DFT results

Compound & Symmetry & System & measured & Theory & Remark & Ionization potential (IP) [eV] \\
\hline
ZrS$_2$Br$_2$ & P$\bar{1}$ & isolated sheet, 1 layer & - & r²SCAN+D3(BJ)-ATM & - & 6.43 \\
aluminum monoxycarbide & I$\bar{4}$2d & (110) slab, 6.2 Å film & - & rVV10 & - & 5.40 \\
Sc$_2$SbBi & Pbcm & (100) slab, 8.3 Å film & - & HISS & - & 4.63 \\
In$_2$SnTeO$_8$ & Cmmm & (010) slab, 10.5 Å film & - & r2SCAN meta-GGA & - & 7.63 \\
CuSnSbSe$_3$ & P2$_1$/m & (110) slab, 10.7 Å film & - & r2SCAN meta-GGA & - & 4.83 \\
Cd3Se2Te & Fdd2 & (010) surface, 13.2 Å film & - & HSE06 hybrid DFT & - & 6.07 \\
MoTe2 & P-6m2 & sheet, 4 layers & MoTe2 (P63/mmc): ionisation energy 4.9 eV ((0001) face, photoemission) & OFR2 & - & 4.85 \\
wurtzite-derived Mg2SbN3 & Cmc21 & (100) surface, 15.4 Å film & - & HSE06 hybrid DFT & - & 5.58 \\
RbNaPb$_2$As$_2$ & P3m1 & (11$\bar{2}$0) slab, 6.4 Å film & - & r2SCAN meta-GGA & - & 3.61 \\
SrAu$_2$SiSe$_4$ & I222 & (010) slab, 15.4 Å film & - & HSE06 hybrid DFT & - & 5.87 \\
W4SnS10 & Cm & sheet, 1 layer & - & GAM & - & 5.45 \\
CdHg$_2$SeTe$_2$ & Cmc2$_1$ & (010) slab, 3.9 Å film & - & HSE06 hybrid DFT & - & 5.65 \\
Zn$_2$OSe & I$\bar{4}$2d & (110) slab, 5.4 Å film & - & r2SCAN meta-GGA & - & 5.95 \\
rubidium hydrosulfide & P2$_1$/m & (010) slab, 20.2 Å film & - & HSE12s & - & 5.38 \\
CdClI & P2$_1$/m & isolated sheet, 2 layers & - & MVS & - & 7.05 \\
Ge$_4$SSe$_3$ & P2$_1$/m & isolated sheet, 1 layer & - & HSE06 hybrid DFT & - & 5.01 \\
IrSbS & Pca21 & (100) surface, 9.0 Å film & - & DFT (PBEsol) & - & 4.85 \\
SrIn$_2$N$_2$ & P6$_3$/mmc & (11$\bar{2}$0) slab, 7.0 Å film & - & HSE06 hybrid DFT & - & 3.58 \\
PtS2 & R-3m & sheet, 3 layers & - & r²SCAN+D3(BJ) & - & 5.97 \\
VSe$_2$H & R3m & isolated sheet, 5 layers & - & HSE06+D3(BJ) & doubtful & 5.59 \\
CaAg$_2$S$_2$ & P$\bar{3}$m1 & (11$\bar{2}$0) slab, 6.2 Å film & - & r²SCAN+SOC & - & 4.91 \\
In$_2$Ga$_2$P$_3$As & Cm & (010) slab, 8.1 Å film & - & r2SCAN meta-GGA & - & 5.57 \\
GaAl$_2$N$_3$ & - & (010)-oriented slab, about 14 Å thick ({110} on the underlying cubic axes), with Sc for the outermost Al & - & r2SCAN meta-GGA & - & 4.45 \\
InAlTe$_3$ & Cc & (010) slab, 6.4 Å film & - & PBEsol+D3(BJ) & - & 5.17 \\
rhenium ditelluride & - & isolated sheet & - & DFT (PBEsol) & - & 4.61 \\
Cs$_2$HgF$_4$ & I4/mmm & (001) slab, 14.2 Å film & - & DFT (PBEsol) & - & 5.01 \\
Sr2Sb2Te & I4/mmm & (100) surface, 4.3 Å film & - & HSE06 hybrid DFT & - & 4.08 \\
Fr$_2$NaAsBr$_6$ & Fm$\bar{3}$m & (110) slab, 11.7 Å film & - & r2SCAN meta-GGA & - & 6.22 \\
Cd$_2$OSe & Pnma & (100) slab, 15.0 Å film & - & PBEsol+D3 & - & 5.03 \\
Cs$_2$SrZn$_2$S$_4$ & C2/m & (010) slab, 8.1 Å film & - & DFT (PBEsol) & - & 4.17 \\
BaCuPS$_4$ & I$\bar{4}$ & (100) slab, 13.5 Å film & - & DFT (PBEsol) & - & 4.92 \\
nickel dioxide & - & isolated sheet & - & optB88-vdW & - & 8.78 \\